r2SCAN predicts that PbTi2O6 (C2/m, no. 12) (at 300 K) has a median free path (heat carriers) of 22 nm, a median speed (heat carriers) of 2.9 km/s and a median lifetime (heat carriers) of 8.3 ps.

r2SCAN predicts that Na4Cd2Si3O10 (C2/c) has a mean on site force constant (Na) of 64 N/m, a mean on site force constant (Cd) of 149 N/m, a mean on site force constant (Si) of 728 N/m and a mean on site force constant (O) of 290 N/m.

r2SCAN gives Ba4GaTaO8 (Cmmm) (at 300 K) a frequency below which heat is carried (50%) of 52 cm-1 and a frequency below which heat is carried (90%) of 251 cm-1.

r2SCAN+rVV10 gives In3Te4 (R-3m, no. 166) a percent change of axes for 1 percent of volume (a) of 0.16 and a percent change of axes for 1 percent of volume (c) of 0.67.

r2SCAN + SOC gives BaGe2P2 (P42mc) (remark: The undoped crystal's own electrons and holes change the coefficient by 10 μV/K or more up to 10¹⁸ per cm³ at 900 K, and the second set's often at heavier doping and lower temperature too. Those values hang on the gap, and on giving electrons and holes the same relaxation time. r2SCAN usually makes a gap too narrow. HSE06 gives these bands a gap of 1.25 eV) a undoped carriers of each sign (600 K) of 7.8e+15 per cm³ and a undoped carriers of each sign (900 K) of 3e+17 per cm³.

r2SCAN gives BiGaCrO6 (P4_2nm, no. 102) a mean on site force constant (Bi) of 416 N/m, a mean on site force constant (Ga) of 227 N/m, a mean on site force constant (Cr) of 359 N/m and a mean on site force constant (O) of 206 N/m.

r2SCAN gives Li2CeMgSe4 (P2/m, no. 10) a mean phonon frequency (Li) of 189 cm-1, a mean phonon frequency (Ce) of 125 cm-1, a mean phonon frequency (Mg) of 183 cm-1 and a mean phonon frequency (Se) of 122 cm-1.

HSE06 gives electrons in Tm2O2(CN2) (P-3m1) a Seebeck coefficient at 300 K (doping 1e+18 per cm³) of -447 μV/K, a Seebeck coefficient at 300 K (doping 1e+19 per cm³) of -254 μV/K, a Seebeck coefficient at 300 K (doping 1e+20 per cm³) of -95 μV/K and a Seebeck coefficient at 300 K (doping 1e+21 per cm³) of -20 μV/K.

r2SCAN gives perovskite SmRhO3 (at 300 K) a frequency below which heat is carried (50%) of 69 cm-1 and a frequency below which heat is carried (90%) of 212 cm-1.

r2SCAN gives AuRhS2 (C2/c, no. 15) a mean phonon frequency (Au) of 76 cm-1, a mean phonon frequency (Rh) of 201 cm-1 and a mean phonon frequency (S) of 320 cm-1.

r2SCAN gives Mn2TiS4 (Cm) a mean phonon frequency (Mn) of 142 cm-1, a mean phonon frequency (Ti) of 183 cm-1 and a mean phonon frequency (S) of 234 cm-1.

HSE06 + SOC predicts that n-type carriers in Ba2SrS3 (P-3m1, no. 164) has a Seebeck coefficient at 300 K (doping 1e+18 per cm³) of -500 μV/K, a Seebeck coefficient at 300 K (doping 1e+19 per cm³) of -304 μV/K, a Seebeck coefficient at 300 K (doping 1e+20 per cm³) of -128 μV/K and a Seebeck coefficient at 300 K (doping 1e+21 per cm³) of -31 μV/K.